First-principles data

Task: estimate the PBE result for NaCl-type ScO.
Answer: volume 11.2 Å³/atom

Q: What does PBE give for KVN2 (I-42d)?
A: The volume is 16.4 Å³/atom.